| crystal | case | functional | shortest Ta-Cu bond length between adsorbate and surface [Å] |
|---|---|---|---|
| TaI₅/Cu(111), clean surface | adsorbed without dissociation, 1.14/nm² | rev-vdW-DF2 | 2.56 |